DFT results

Within RPBE on r2SCAN+rVV10 geometries, Pt single atom on free-standing 1H-phase MoS$_{2}$ monolayer with one Nb dopant occupying one Mo site (remark: not checked against measurements) is found to have a barrier to pass through the sheet from where it lands of 4.34 eV.
one Li atom on a substrate-free 1H-WS$_{2}$ single layer with an isolated S vacancy in the upper atomic plane of S was studied in rev-vdW-DF2 on r2SCAN+rVV10 geometries (remark: not checked against measurements; the path crosses beside the opening), where its barrier to pass through the sheet from where it lands (from above) equals 5.33 eV and its barrier to pass through the sheet from where it lands (from below) equals 5.13 eV.
Within rev-vdW-DF2 on r2SCAN+rVV10 geometries, one W atom on free-standing graphene with a divacancy whose 4 rim atoms are replaced by N and O in turn (remark: not checked against measurements; a trap on the path costs more to leave; assumes that the spin changes freely; leaving the opening costs more) is found to have a barrier to pass through the sheet from where it lands of 2.17 eV.
Within r2SCAN+rVV10, single Cu atom on freestanding 1H-phase MoSe$_{2}$ monolayer with two Se vacancies on opposite faces at nearest sites (remark: not checked against measurements) is found to have a barrier to pass through the sheet from where it lands of 2.00 eV.
Within HSE06+rVV10 on r2SCAN+rVV10 geometries, one Rh atom on free-standing monolayer 1H-WS2 with O in place of one S of the upper face (remark: not checked against measurements) is found to have a barrier to pass through the sheet from where it lands (from above) of 4.40 eV and a barrier to pass through the sheet from where it lands (from below) of 4.70 eV.
one Ca atom on a free-standing h-BN sheet, one layer thick, with a 21.8° grain boundary built from 5-7 dislocation cores with N-N bonds was studied in r2SCAN+rVV10 (remark: not checked against measurements), where its barrier to pass through the sheet from where it lands (from above) equals 3.27 eV and its barrier to pass through the sheet from where it lands (from below) equals 4.16 eV.
Within r2SCAN+rVV10, one Hf atom on free-standing monolayer 1H-MoS2 with a vacancy of one Mo and all its six S neighbours (remark: not checked against measurements; may not be converged; the empty opening is metastable; leaving the opening costs more) is found to have a barrier to pass through the sheet from where it lands of 0.43 eV.
one Au atom on free-standing pristine monolayer 1H-MoS2, at 6% biaxial tension was studied in RPBE on r2SCAN+rVV10 geometries (remark: not checked against measurements), where its barrier to pass through the sheet from where it lands equals 2.41 eV.
one Ti atom on free-standing graphene with a six-atom hole (one ring) whose 6 rim atoms are replaced by O was studied in r2SCAN+rVV10 (remark: not checked against measurements; the atom falls into the opening, which then holds it), where its barrier to pass through the sheet from where it lands equals 0.00 eV.
Within RPBE on r2SCAN+rVV10 geometries, one In atom on free-standing pristine monolayer 1H-MoS2 (remark: not checked against measurements) is found to have a barrier to pass through the sheet from where it lands of 7.27 eV.
Within HSE06+rVV10 on r2SCAN+rVV10 geometries, 1T-TiS$_{2}$ monolayer, free-standing, with one top-side S point vacancy and one Sb atom (remark: not checked against measurements) is found to have a barrier to pass through the sheet from where it lands (from above) of 2.98 eV and a barrier to pass through the sheet from where it lands (from below) of 2.26 eV.
Within r2SCAN+rVV10, one Cr atom on a free-standing trigonal-prismatic (1H) MoS$_{2}$ monolayer missing two adjacent S atoms from its upper face (remark: not checked against measurements; assumes that the spin changes freely) is found to have a barrier to pass through the sheet from where it lands (from above) of 3.12 eV and a barrier to pass through the sheet from where it lands (from below) of 2.26 eV.
one Rh atom on free-standing monolayer 1H-MoSe2 with a vacancy of one Mo and three of its Se neighbours (cut from the upper face) was studied in HSE06+rVV10 on r2SCAN+rVV10 geometries (remark: not checked against measurements; leaving the opening costs more), where its barrier to pass through the sheet from where it lands (from above) equals 0.59 eV and its barrier to pass through the sheet from where it lands (from below) equals 0.59 eV.
single gold atom on free-standing graphene with a divacancy whose 4 rim atoms alternate N, O, N, ... was studied in rev-vdW-DF2 on r2SCAN+rVV10 geometries (remark: not checked against measurements), where its barrier to pass through the sheet from where it lands equals 1.00 eV.
one Sc atom on free-standing monolayer 1H-WSe2 with one W vacancy was studied in rev-vdW-DF2 on r2SCAN+rVV10 geometries (remark: not checked against measurements; a trap on the path costs more to leave; from below, a trap on the path costs more to leave; leaving the opening costs more), where its barrier to pass through the sheet from where it lands (from above) equals 0.03 eV and its barrier to pass through the sheet from where it lands (from below) equals 0.03 eV.
Within HSE06+rVV10 on r2SCAN+rVV10 geometries, one Ti atom on a substrate-free 1H-WS$_{2}$ single layer with an isolated S vacancy in the upper atomic plane of S (remark: not checked against measurements) is found to have a barrier to pass through the sheet from where it lands (from above) of 5.20 eV and a barrier to pass through the sheet from where it lands (from below) of 2.88 eV.